LDA predicts that the SnGeSSe(11-20) surface in R3m, No. 160 (4.0 Å thick) has an ionization potential (IP) of 5.03 eV.
LDA gives a neutral germanium-on-silicon antisite defect in ordered Sn0.125Ge0.75Si0.125 in P3m1, No. 156 (32-atom cell, chemical potentials of the pure elements) (remark: doubtful: it includes the strain energy of another functional's geometry) a defect formation enthalpy ΔHf of -0.16 eV.